First-principles data

## InGaZnO4 quenched into the amorphous state at 270 K ps⁻¹, O atom (bonded to 2 In and 1 Ga; to 3 In and 1 Ga without the defect; 2.30 Å from the defect) at an O vacancy (charge +2; the missing O was bonded to 2 In, 1 Ga and 1 Zn; nearest metals In at 2.3 Å, Zn at 2.5 Å, In at 3.0 Å, Ga at 3.3 Å and Ga at 3.4 Å)
HSE06 on r²SCAN geometries results
remark: such values missed their lab check; a learned potential made the glass; includes a lasting rearrangement of the glass
¹⁷O NMR quadrupolar coupling parameter C_Q: -4.50 MHz